HSE06 predicts that ZrCu2Ni2Ga (Imm2, orthorhombic) (remark: without LO-TO splitting) has a highest-frequency Γ mode without LO–TO splitting of 359 cm^-1.

r2SCAN gives Ag3NbS4 (P-43m, cubic) (remark: without LO-TO splitting) a highest-frequency Γ mode without LO–TO splitting of 389 cm^-1.

r2SCAN+D3(BJ) gives SeS (P1, triclinic) (remark: doubtful: it relaxed to a cell whose proportions differ from the given one's by over 8%; without LO-TO splitting) a highest-frequency Γ mode without LO–TO splitting of 440 cm^-1.

PET-MAD-S 1.6 (machine-learned potential) predicts that Ba6SrCa2Zn3 (Cmm2) (remark: without LO-TO splitting) has a highest-frequency Γ mode without LO–TO splitting of 133 cm^-1.